Computed values

Crystal & Case & Method & Remark & Result \\
\hline
amorphous Ga-Zn oxide (Ga:Zn = 2:1) & O atom (bonded to 2 Ga and 1 Zn; 3.13 Å from the defect) (the lower in coupling of 2 such) at an O vacancy holding two H (charge +2; as one H on metal and a hydroxyl; the missing O was bonded to 2 Ga and 2 Zn; nearest metals Ga at 1.9 Å, Zn at 1.9 Å, Ga at 2.4 Å, Zn at 2.5 Å and Zn at 3.3 Å) & LAK on r2SCAN geometries & such values missed their lab check; a learned potential made the glass & ¹⁷O NMR quadrupolar coupling parameter C_Q 4.37 MHz \\
amorphous InGaZnO4 with 6.9 OH per nm² & band of the Si-O stretch of O bonded to Ga and Si (mixed with the Si-O stretch of OH bonded to Si; one mode per cell) at the reacting site after the step O-Si(SiCl3)Cl2* + H2O → O-Si(SiCl3)Cl(OH)* + HCl (earlier: Si2Cl6 binds at O-H and loses Cl as HCl; SiCl3 = trichlorosilyl), 1.2 nm² cell & rev-vdW-DF2 & such values missed their lab check in r2SCAN+rVV10; one small patch, and a learned potential made the glass; the product may have lower forms & wave number (harmonic) 1011 cm^-1 \\
amorphous SiOCN with 11% H (modelled as Si40O40N18C10H14) & reaction Si-N + CH3OH → Si-OCH3 + H-N of one molecule with one Si-N bond, at one 1.78 Å bond picked as typical, with the attacked Si bonded to 1 O, 2 N and 1 C, and the leaving N to 3 Si at angles of 109° and 126° to the bond & PBE0-D3(BJ) on r2SCAN+rVV10 geometries & the glass is a bond-switching model; the attacked bond doesn't fully break; a higher saddle may lie on the way & calculated zone-center band gap of the transition-state supercell 6.22 eV \\
the aqueous cleavage of the Al-O bond of Al(OH)2(H2O)-OAl(OH)2(H2O) (a cluster model of Al2O3) by H2PO4⁻ & 3 further explicit waters, etchant at 1 mol/L, an alternative to the lowest path found, a path on which the metal first binds the new group & r2SCAN-D4/SMD//B3LYP-D4 & this method missed its lab check; the metal has fewer neighbors than in many solids, so may react far more easily than its film; the metal may hold too few waters; ωB97M-V's barriers on metals are below measured ones; forms with a further bridge, which can be much lower, were left out & largest free energy barrier at 25 °C measured from the reactants or any preceding minimum 29.8 kJ mol⁻¹ \\
gas-phase dissociation W(CO)$_{4}$(thf) → W(CO)$_{4}$ + THF & thf: tetrahydrofuran & r2SCAN-D4//ωB97X-D3(BJ) & not checked against measurements & energy required to break the bond at T = 0 K 1.59 eV \\
α-cristobalite SiO$_{2}$(101) with a single-silanol density of 4.9 nm⁻² & band of the O-H stretch of weakly hydrogen-bonded OH bonded to Si (the highest in wavenumber of 3 such; one mode per cell) at the reacting site after the step Hf-O-H* + HfCl4 → Hf-O-HfCl3* + HCl (earlier: HfCl4 binds at O-H and loses Cl as HCl, then H2O replaces the grafted group's Cl with OH, releasing HCl (three times)), cell area 1.6 nm² & PBEsol & such values missed their lab check in r2SCAN+rVV10; the product may have lower forms & wave number (harmonic) 3593 cm^-1 \\
rhodium (100) surface, bare before adsorption, with 13.9 × 10¹⁴ N atoms/cm² adsorbed & reaction NH3(g) → N(surface) + 3/2 H2(g), 1.15 nm² surface cell & RPBE//r2SCAN+rVV10 & r2SCAN+rVV10 missed its lab check; a rebuilt layer, which a real surface needn't reach; r2SCAN+rVV10's magnetism here may be an artefact & ΔE$_{r}$ averaged over coverage from 0 to this value 1.40 eV \\
aminated monoclinic HfO2(001), with 3.8 bridging NH2 and 3.8 bridging OH per nm², then modified (added HF: 0.9 per nm²) & recoil ejection of Hf(NH3) from the surface, 19.27 eV kick of the Hf(NH$_{3}$) group as a whole away from the surface along its normal, attached through 5 Hf-O and 1 Hf-F bonds, Hf 2.72 Å below the topmost atom, 1.06 nm² cell at 0 K, one trajectory, fragment = kicked atoms with any co-departing ligands, minus dropped ones & r2SCAN molecular dynamics & may be off, as the trajectory didn't conserve energy well & restoring force on the departing fragment at 412.73 fs 0.12 eV/Å; restoring force on the departing fragment at 442.15 fs -0.63 eV/Å \\
reaction Al(C2H5)* → Al* + C2H5* on Al-terminated Al3Ti(110) precovered with 10.7 C per nm² & surface cell area 1.4 nm² & harmonic transition-state theory on RPBE//rev-vdW-DF2 & the surface itself rearranges; the layer has a lower arrangement that the search missed; may include a further rebuilding of the surface & log10 k$_{f}$(200 °C) in s⁻¹ 4.1; log10 k$_{f}$(300 °C) in s⁻¹ 5.5; log10 k$_{f}$(400 °C) in s⁻¹ 6.5 \\
amorphous In-Ga-Zn oxide (In:Ga:Zn = 1:2:1) & O atom (neighbours Zn at 1.91 Å (which has 4 O), Zn at 1.92 Å (4 O), Zn at 1.94 Å (3 O); 2.69 Å from the defect) at an O vacancy with one H 3.4 Å away (charge 0; as H on metal; the missing O was bonded to 1 In, 2 Ga and 1 Zn; the metals nearest to the vacant site are In at 1.8 Å, Zn at 2.0 Å, Ga at 2.5 Å, Ga at 3.2 Å and Ga at 3.3 Å) & LAK on r2SCAN geometries & not checked against measurements; a learned potential made the glass; this form is never the stable one in HSE06 & contact hyperfine parameter for O-17 -52.4 MHz; smallest-magnitude ¹⁷O A-tensor principal component -41.3 MHz; ¹⁷O hyperfine tensor eigenvalue of second-largest magnitude -41.8 MHz; principal value of A(¹⁷O) with the largest magnitude -74.0 MHz \\
ferroelectric Pca2_1 ZrO$_{2}$(001) film sandwiched between W(110) electrodes under short-circuit conditions & 8 cation planes thick, bcc W strained to fit the film, abrupt single-domain model, polarization counted from cubic fluorite, with 1/2 O added for each outermost cation at its top interface, polarized away from the top interface & RPBE on r2SCAN+rVV10 geometries & not checked against measurements & shift in the top-electrode electron injection barrier, referenced to the stoichiometric interface -0.07 eV \\
Si(100)-(2×1), with one OH and one H on each dimer, and every OH on the same side of the row & Ni atom (in C10H10Ni; bonded to 8 C) of reacted NiCp2 (inserted into a surface Si-Si bond), coverage 0.85 per nm² & r2SCAN on r2SCAN+rVV10 geometries & the surface is metastable, as it has a lower form; other products may be lower & ground-state Bader charge of Ni 0.57 e; final-state partial charge on Ni from Bader analysis, including the charge of the core hole 0.63 e; Bader electrons gained by the adsorbate upon core-hole creation (overestimates the charge transfer) 0.29 \\
SiH$_{3}$N(CH$_{3}$)$_{2}$* on Si-terminated tetragonal MoSi$_{2}$(112) with Cl* preadsorbed at 8.1 nm⁻² & surface cell area 1.24 nm² & rev-vdW-DF2 & the surface itself rearranges; the layer has a lower arrangement that the search missed; may include a further rebuilding of the surface & net charge of the adsorbed species by Bader analysis 0.12 e; change in work function due to adsorption -0.41 eV; maximum harmonic vibrational wavenumber of the adsorbate 3018 cm^-1 \\
AlAs & Te on the As site complexed with a vacancy on the Al sublattice, lowest-energy configuration for each charge state & r2SCAN & the spin is unsure; not checked against measurements & lowest principal value of the force dipole tensor at defect charge q = 0 (positive when it dilates the crystal) -0.7 eV; intermediate principal elastic dipole component, charge 0 (sign convention: positive = expansive) -0.5 eV; elastic dipole tensor, max. principal value (q = 0, > 0 for expansion) 3.6 eV \\
fluorite CaF$_{2}$ & Ar interstitial defect & r2SCAN & - & shortest Ar–F bond length, q = 0 2.51 Å \\
reaction HfH(Cp)* → Hf(Cp)* + H* on Hf/N-terminated HfN(100) & - & harmonic transition-state theory on RPBE//rev-vdW-DF2 & - & log10 k$_{f}$(200 °C) in s⁻¹ 4.3; log10 k$_{f}$(300 °C) in s⁻¹ 5.9; log10 k$_{f}$(400 °C) in s⁻¹ 7.1; log10 of the reverse rate coefficient in s⁻¹ per surface site at 300 °C, for unit coverages of the reacting species 8.9 \\